Computed values

compound	case	functional	remark	result
aqueous In-Sb scission with OH⁻ as the etching species (In(OH)<sub>2</sub>(H<sub>2</sub>O)-SbH<sub>2</sub> cluster for InSb)	hydrolysis in 1 M etchant with 3 extra explicit solvent waters	ωB97M-V/SMD//B3LYP-D4	this method missed its lab check; the change with temperature is unreliable; the metal has fewer neighbors than in many solids, so may react far more easily than its film; the metal may hold too few waters; ωB97M-V's barriers on metals are below measured ones	Gibbs free energy barrier at 80 °C (largest rise from the reactants or any preceding minimum) 123.5 kJ mol⁻¹; log10 of the reaction rate per bond in 1/s from the Eyring equation at 80 °C with 1 M etchant -5.4
wet-chemical oxidation of SiGe by aqueous peracetic acid as modeled at the Si-H bond of the Si(GeH<sub>3</sub>)<sub>2</sub>(OH)-H cluster	3 more waters included explicitly, 1 mol dm⁻³ etchant, oxidation proceeds stepwise	ωB97M-V/SMD//B3LYP-D4	this method missed its lab check; the change with temperature is unreliable	Gibbs free energy barrier at 80 °C (largest rise from the reactants or any preceding minimum) 112.0 kJ mol⁻¹; log10 of the reaction rate per bond in 1/s from the Eyring equation at 80 °C with 1 M etchant -3.7
the aqueous cleavage of the Ge-H bond of GeH2(SiH3)-H (a cluster model of SiGe) by OH⁻	3 further explicit waters, etchant at 1 mol/L, direct path with no adduct	ωB97M-V/SMD//B3LYP-D4	this method missed its lab check; the change with temperature is unreliable; ωB97M-V's barriers for Ge and SiGe are far above those from measured etch rates	Gibbs free energy barrier at 80 °C (largest rise from the reactants or any preceding minimum) 130.1 kJ mol⁻¹; log10 of the reaction rate per bond in 1/s from the Eyring equation at 80 °C with 1 M etchant -6.4
aqueous cleavage of the Ga-O bond of Ga(OH)2(H2O)-OZn(OH)(H2O)2 (a cluster model of an oxide of In, Ga, Zn or Sn, such as IGZO or ITO) by HF2⁻	3 extra explicit H2O, [etchant] = 1 M, incoming ligand coordinates to the metal first	ωB97M-V/SMD//B3LYP-D4	this method missed its lab check; the change with temperature is unreliable; the metal has fewer neighbors than in many solids, so may react far more easily than its film; the metal may hold too few waters; ωB97M-V's barriers on metals are below measured ones; forms with a further bridge, which can be much lower, were left out	Gibbs free energy of activation ΔG‡ at 80 °C for the greatest climb from the reactants or any previously reached minimum (whether or not on the path) 28.0 kJ mol⁻¹; log10 of the reaction rate per bond in 1/s from the Eyring equation at 80 °C with 1 M etchant 8.7
the aqueous cleavage of the Si-O bond of Si(OSiH3)F2-OSiH3 (a cluster model of SiO2) by H2F3⁻	3 further explicit waters, etchant at 1 mol/L, associative path	ωB97M-V/SMD//B3LYP-D4	this method missed its lab check; the change with temperature is unreliable	Gibbs free energy barrier at 80 °C (largest rise from the reactants or any preceding minimum) 44.1 kJ mol⁻¹; log10 of the reaction rate per bond in 1/s from the Eyring equation at 80 °C with 1 M etchant 6.3
Si–C bond cleavage in the SiC or SiCO cluster model Si(OH)F<sub>2</sub>-CH<sub>2</sub>SiH<sub>3</sub> by HF<sub>2</sub>⁻ in aqueous solution	associative attack at 1 molar etchant, with 3 more water molecules included explicitly	ωB97M-V/SMD//B3LYP-D4	this method missed its lab check; the change with temperature is unreliable; B3LYP-D4 and ωB97M-V disagree, so the saddle may be misplaced	Gibbs free energy barrier at 80 °C (largest rise from the reactants or any preceding minimum) 117.5 kJ mol⁻¹; log10 of the reaction rate per bond in 1/s from the Eyring equation at 80 °C with 1 M etchant -4.5
the aqueous cleavage of the Si-N bond of Si(NH2)3-N(SiH3)2 (a cluster model of silicon nitride) by H3PO4 with H3O⁺	3 further explicit waters, etchant at 1 mol/L, its parts already together, associative path	ωB97M-V/SMD//B3LYP-D4	this method missed its lab check; the change with temperature is unreliable; probably overstates the barrier, as another protonated group would leave first; ωB97M-V's Si-N barriers are far below those from measured etch rates	Gibbs free energy barrier at 80 °C (largest rise from the reactants or any preceding minimum) 59.9 kJ mol⁻¹; log10 k (Eyring, per bond, k in s⁻¹, 80 °C, 1 M preassociated etchant) 4.0; Gibbs free energy barrier at 160 °C (largest rise from the reactants or any preceding minimum) 62.4 kJ mol⁻¹; log10 k (Eyring, per bond, k in s⁻¹, 160 °C, 1 M preassociated etchant) 5.4
H<sub>3</sub>PO<sub>4</sub>-promoted aqueous-phase hydrolysis of the Si-O linkage in the Si(OH)<sub>3</sub>-OSi(OH)<sub>3</sub> cluster representing SiO<sub>2</sub>	associative attack at 1 molar etchant, with 3 more water molecules included explicitly	ωB97M-V/SMD//B3LYP-D4	this method missed its lab check; the change with temperature is unreliable; a lower path may exist	Gibbs free energy barrier at 80 °C (largest rise from the reactants or any preceding minimum) 103.8 kJ mol⁻¹; log10 of the reaction rate per bond in 1/s from the Eyring equation at 80 °C with 1 M etchant -2.5; Gibbs free energy barrier at 160 °C (largest rise from the reactants or any preceding minimum) 122.9 kJ mol⁻¹; log10 of the reaction rate per bond in 1/s from the Eyring equation at 160 °C with 1 M etchant -1.9
aqueous cleavage of the Si-F bond of Si(SiH3)3-F (a cluster model of silicon after a halogen's etch) by water (helped by F⁻)	associative attack at 1 molar etchant, with 3 more water molecules included explicitly	ωB97M-V/SMD//B3LYP-D4	this method missed its lab check; the change with temperature is unreliable	Gibbs free energy of activation ΔG‡ at 80 °C for the greatest climb from the reactants or any previously reached minimum (whether or not on the path) 64.4 kJ mol⁻¹; log10 of the reaction rate per bond in 1/s from the Eyring equation at 80 °C with 1 M etchant 3.3
aqueous-phase scission of the silicon–germanium bond in Si(GeH<sub>3</sub>)(OH)<sub>2</sub>-GeH<sub>3</sub> (a molecular model for SiGe) by NH<sub>3</sub>	associative attack at 1 molar etchant, with 3 more water molecules included explicitly	ωB97M-V/SMD//B3LYP-D4	this method missed its lab check; the change with temperature is unreliable; ωB97M-V's barriers for Ge and SiGe are far above those from measured etch rates	Gibbs free energy barrier at 80 °C (largest rise from the reactants or any preceding minimum) 86.2 kJ mol⁻¹; log10 of the reaction rate per bond in 1/s from the Eyring equation at 80 °C with 1 M etchant 0.1
the aqueous cleavage of the Si-Si bond of SiH(GeH3)2-SiH3 (a cluster model of SiGe) by OH⁻	3 further explicit waters, etchant at 1 mol/L, associative path	ωB97M-V/SMD//B3LYP-D4	this method missed its lab check; the change with temperature is unreliable	Gibbs free energy barrier at 80 °C (largest rise from the reactants or any preceding minimum) 72.1 kJ mol⁻¹; log10 of the reaction rate per bond in 1/s from the Eyring equation at 80 °C with 1 M etchant 2.2
the aqueous cleavage of the Si-N bond of Si(OH)3-NH2 (a cluster model of silicon nitride) by F⁻	1 further explicit water, etchant at 1 mol/L, associative path	ωB97M-V/SMD//B3LYP-D4	this method missed its lab check; the change with temperature is unreliable; with so few waters the separated reactants lie too high, so the etchant seems too reactive; ωB97M-V's Si-N barriers are far below those from measured etch rates	Gibbs free energy barrier at 80 °C (largest rise from the reactants or any preceding minimum) 25.8 kJ mol⁻¹; log10 of the reaction rate per bond in 1/s from the Eyring equation at 80 °C with 1 M etchant 9.1